Task: estimate the rev-vdW-DF2 result for orthorhombic TaVNb₂W₂C₆ (space group Amm2) (remark: doubtful: it includes the strain energy of another functional's geometry).
Answer: mixing energy relative to TaNbWC₃ and VNbWC₃ in the I4mm structure 4.865 meV/atom